With PBE+D3(BJ), we obtain for a sheet of InGaS2 (two layers, turned 180°, S over In) a theoretical min. direct gap of 1.543 eV.
Calculations on a sheet of MoTe2 (two layers, turned 180°, Te over a hollow) with HSE06@PBE yield a theoretical min. direct gap of 1.621 eV.
With HSE06, we obtain for a 2D slab of BiSbSTe₂ (parallel bilayer, Te-on-Te stacking) a theoretical min. direct gap of 0.921 eV.
Calculations on a 2D slab of MoSSe (untwisted bilayer, Se facing a hollow of the other layer) with PBEsol yield a theoretical min. direct gap of 1.130 eV.
With PBE+D3(BJ), we obtain for a 2D slab of CdF₂ (bilayer, one layer rotated by 180°, F directly above Cd) a theoretical min. direct gap of 3.257 eV.
Calculations on a 2D slab of Bi₂S₃ (parallel bilayer, S-on-S stacking) with LDA yield a theoretical min. direct gap of 0.942 eV.
Calculations on a 2D slab of BeSiCS (bilayer, parallel stacking, S over Be) with HSE06@PBE yield a theoretical min. direct gap of 2.477 eV.
With HSE06, we obtain for a 2D slab of InSe a theoretical min. direct gap of 2.510 eV.